Calculated properties

r²SCAN+rVV10 run on a-HfO₂ surface, F surface density 6.7 nm⁻², ligand transfer F* + Si(CH3)4 → CH3* + SiF(CH3)3, which hands CH3 to a top Hf atom (originally bonded to 5 F and 1 O), 1.19 nm² slab cell (remark: one patch of a glass that a learned potential made; the surface is metastable, as it has a lower form) finished: carbon-hafnium distance in the transition-state geometry, for the bond that forms = 2.35 angstrom, silicon-fluorine distance in the transition-state geometry, for the bond that forms = 1.86 angstrom, r(Si-C) at the TS, bond broken = 2.37 angstrom, r(F-Hf) at the TS, bond broken = 2.07 angstrom, lower bound on the barrier's imaginary frequency along the reaction coordinate at the transition state = 173 cm-1
rev-vdW-DF2 run on SiCl3 adsorbed on bare Cu(111), coverage 1.14 per nm², intact finished: closest bonding distance of adsorbate Si to surface Cu = 2.26 angstrom
RPBE//rev-vdW-DF2 run on CH₃I/IrSi(011), Si-terminated, axes b < a < c (remark: the same calculation in rev-vdW-DF2 missed its lab check) finished: adsorbate binding energy (negative = attractive) = 0.02 eV, formation energy referenced to gas-phase CH₄, HI and H₂ = 0.76 eV
r2SCAN run on β-Ga₂O₃:F (C2/m) with [F] = 3.2×10²¹ cm⁻³ (5.56% of the O sites), neutral impurity under periodic boundary conditions, site surrounded by 3 Ga (1 being tetrahedral), site-symmetry group m (Cs), cell held at the undoped r2SCAN lattice, without spin-orbit coupling (remark: the same calculation in HSE06 missed its lab check; another form is close in energy, and other methods may prefer it) finished: calculated energy gap change due to doping, between the band edges of host character = -0.161 eV
RPBE on rescaled rev-vdW-DF2 geometries run on atomic Cl on the Al-terminated Al3Ta(110) surface, 1.4 Cl atoms/nm², most stable site (remark: the same calculation in rev-vdW-DF2 missed its lab check on pure metals) finished: adsorption energy (Cl taken from gaseous HCl minus ½ H2, negative if exothermic) = -1.26 eV
PBEsol run on polar orthorhombic (Pca21) Hf0.5Zr0.5O2 with Ti on 12.5% of the cation sites, stress-free, one quasi-random Hf14Zr14Ti4O64 cell, uniform polarization reversal with the polar and spacer layers swapping roles (remark: not checked against measurements; another path to the same state is lower) finished: activation barrier for ferroelectric switching = 58.5 meV per formula unit
detailed balance with unit sticking on optB88-vdW//rev-vdW-DF2 run on Co(iPr-dad)2 adsorbed on Si-terminated CoSi2(111), iPr-dad: 1,4-diisopropyl-1,4-diazabutadiene (remark: the same calculation in rev-vdW-DF2 missed its lab check on binding energies) finished: log10 k_des(200 °C) in s⁻¹ = 3.2, log10 k_des(300 °C) in s⁻¹ = 6.2, log10 k_des(400 °C) in s⁻¹ = 8.2
HSE06 run on low quartz (SiO₂), gadolinium at the silicon position (remark: the carriers may be the host's own; a charge may not be stable; not checked against measurements) finished: upper limit of the stable charge-state range = 3 e
r²SCAN+rVV10 run on amorphous Al2O3 with 7.2 F per nm², F atom (bonded to Al of the surface) of reacted SiF4 (split into F3Si (on Al, F and O) and F (on Al)), coverage 0.90 per nm² (remark: one small patch, and a learned potential made the glass; the surface is metastable, as it has a lower form; other products may be lower) finished: d(F–Al_surf) = 1.64 angstrom, z coordinate relative to the highest non-hydrogen atom of the slab without adsorbate = 0.9 angstrom
HSE06 run on F_O in low-density a-InGaZnO₄ (4.75 g/cm³), original O-site coordination: 1 Zn + 2 In at 2.06, 2.07 and 2.09 Å, respectively (remark: a learned potential made the glass; not checked against measurements; one site in one model) finished: trap depth Ec − Et (+/-) = 0.07 eV
PBEsol + transition-state theory with r²SCAN vibrations run on Rh₂Si (#62), off-stoichiometric, +0.2 at.% Rh (remark: the same calculation in r2SCAN missed its lab check on diffusion in compounds; a lower path may exist) finished: Arrhenius activation energy of the c-axis mass-transport diffusion coefficient of complete formula units (not a tracer coefficient) at 300 °C = 3.68 eV, log10 of the mass-transport (not tracer) diffusion coefficient of whole formula units in cm²/s at 100 °C along the c axis = -51.4, log10 of the mass-transport (not tracer) diffusion coefficient of whole formula units in cm²/s at 300 °C along the c axis = -34.3, log10 of the mass-transport (not tracer) diffusion coefficient of whole formula units in cm²/s at 400 °C along the c axis = -29.5
HSE06 (relaxed in HSE06) run on an interstitial H2 molecule in amorphous In-Ga oxide (In:Ga = 3:1), mean over sites beside voids (remark: a learned potential made the glass; not checked against measurements) finished: barrier height of the easiest single hop taking H₂ to one H on metal and an OH group, charge state 0 = 0.62 eV, barrier height of the easiest single hop of H₂ to a new site, charge state 0 = 0.76 eV
r²SCAN+rVV10 run on BaTiO₃ (perovskite), film orientation: (110), biaxial strain: +2%, space group: Cm, No. 8 (remark: not checked against measurements) finished: O character of the VBM = 0.99, Ti character of the CBM = 0.88, O character of the CBM = 0.10
rev-vdW-DF2 run on AlClF₂ adsorbed on the Al-terminated Al₃Ti(110) surface finished: ΔE_ZPE,ads = 0.01 eV, net atoms-in-molecules (AIM) charge of the adsorbate = -1.19 e, work-function difference between the surface with and without the adsorbate, one adsorbate per 1.4 nm² = 0.52 eV, maximum harmonic vibrational wavenumber of the adsorbate = 494 cm-1
B2GP-PLYP-D3(BJ)//ωB97X-D3(BJ) run on gas-phase dissociative ionization e⁻ + SiH3Et → SiH3⁺ + C2H5 + 2 e⁻ (remark: not checked against measurements) finished: Eth (thermochemical, 0 K) = 11.53 eV
DD-r²SCAN run on zinc-blende GaAs (F-43m), Re on Ga's site, net spin 1 μB at charge +1 and 0 μB at charge 0 finished: trap level Et − Ev (+/0) = 0.30 eV, trap depth Ec − Et (+/0) = 1.04 eV
rev-vdW-DF2 with HSE06 band edges run on bixbyite Y₂O₃, indium at the yttrium position, Wyckoff 8a site with 6 O neighbours, mean distance 2.28 Å, chemical potentials set to the elemental phases (remark: not checked against measurements) finished: defect formation energy E^f for a mid-gap Fermi level = 5.42 eV, defect charge state q (EF at midgap) = 0.00 e
HSE06 on r²SCAN+rVV10 geometries run on polar Pca2₁ phase of ZrO₂ with 12.5 cat.% Ce, mechanically free, single SQS configuration Zr₂₈Ce₄O₆₄, uniform polarization flip, spacer layers turn polar and polar layers turn into spacers finished: calculated electronic band gap (at the transition state) = 4.02 eV
r²SCAN+rVV10 run on free-standing wurtzite (P6_3mc) AlN(11-20) slab with 12 cation layers, bare surfaces (remark: not checked against measurements) finished: normalised mid-film polar displacement δ/δ_bulk along the bulk displacement direction = 100 %, abs. IP polar displacement, cations vs. anions, film center = 0.588 angstrom, mid-film cation–anion polar displacement (out-of-plane magnitude) = 0.000 angstrom
rev-vdW-DF2 on r²SCAN+rVV10 geometries run on one Ni atom on free-standing graphene with a divacancy whose 4 rim atoms are each terminated by one H (remark: not checked against measurements; a trap on the path costs more to leave; leaving the opening costs more) finished: cross-layer diffusion barrier starting at the landing site = 0.33 eV
scalar-relativistic MP2 run on an isolated pair of neutral Mg and Ba atoms, lowest electronic state found, relative to the separate atoms (remark: not checked against measurements) finished: two-body interaction energy at 0.6 Å separation = 743.7 eV, two-body interaction energy at 0.7 Å separation = 456.1 eV, two-body interaction energy at 0.8 Å separation = 284.5 eV, two-body interaction energy at 0.9 Å separation = 185.3 eV, two-body interaction energy at 1 Å separation = 127.0 eV, two-body interaction energy at 1.1 Å separation = 90.84 eV
harmonic transition-state theory on RPBE//rev-vdW-DF2 run on CH₂CHCH₂O* → CH₂CHCH₂* + O* on Ru(0001) finished: lg(k_fwd/s⁻¹) at 200 °C = 7.3, lg(k_fwd/s⁻¹) at 300 °C = 8.3, lg(k_fwd/s⁻¹) at 400 °C = 9.1, log10 of the reverse reaction rate per site in s⁻¹ at unit coverages and 300 °C = 0.1
r2SCAN run on amorphous phase of In-Ga-Zn-O with 1:1:2 cation stoichiometry, In atom (bonded to 5 O; 2.77 Å from the defect) at interstitial H (charge +1; as a hydroxyl; nearest metals Zn at 2.2 Å, Zn at 2.5 Å, In at 2.6 Å, In at 2.8 Å and In at 2.8 Å) (remark: such values missed their lab check, which had only other elements; a learned potential made the glass) finished: ¹¹⁵In NQCC (C_Q) = -288 MHz, electric-field-gradient (EFG) asymmetry η = 0.32
PBEsol run on hexagonal wurtzite Al₀.₇₅Sc₀.₂₅N with a cation-site Be fraction of 4.17% and an anion-site O fraction of 4.17%, fully relaxed Al₃₄Sc₁₂Be₂N₄₆O₂ supercell, one special quasi-random structure finished: √(C33^D/ρ) = 8.98 km s⁻¹